Q: What does r2SCAN+rVV10 give for a free-standing (001) film of 4 cation layers cut from polar orthorhombic (Pca21) HfO2 (polar axis c, with 2 × (O replaced by 2 F) on each face per 26 Å² cell, faces named by its polarization as cut) (remark: not checked against measurements; the film left that phase as it relaxed, and what it became depends on the search)?
A: The effective CN in cation plane 1, counted from the surface toward which the polarization points is 6.9, the effective CN in cation plane 2, counted from the surface toward which the polarization points is 6.8, the effective CN in cation plane 3, counted from the surface toward which the polarization points is 6.8 and the effective CN in cation plane 4, counted from the surface toward which the polarization points is 6.9.

Task: estimate the r2SCAN+rVV10 result for an unsupported 4-cation-layer (101) slab cleaved from ferroelectric o-ZrO2 (Pca21) (polar along c, 1×2 lateral cell, O²⁻ excess on the positive face and equal deficit on the negative face, each 1 per 74 Å²) (remark: not checked against measurements; it may have no barrier to the lower form; only metastable).
Answer: effective CN in cation plane 1, counted from the surface toward which the polarization points 4.7, effective CN in cation plane 2, counted from the surface toward which the polarization points 6.4, effective CN in cation plane 3, counted from the surface toward which the polarization points 6.3 and effective CN in cation plane 4, counted from the surface toward which the polarization points 4.8

Q: What does r2SCAN+rVV10 give for a free-standing (100) film of 6 cation layers cut from monoclinic (P21/c) Hf0.5Zr0.5O2 (Hf and Zr in alternate planes, 2×1 cell, bare) (remark: not checked against measurements)?
A: The cation layer 1 effective coordination number (layers numbered from the surface, mean of top and bottom) is 5.2, the cation layer 2 effective coordination number (layers numbered from the surface, mean of top and bottom) is 6.7 and the cation layer 3 effective coordination number (layers numbered from the surface, mean of top and bottom) is 6.8.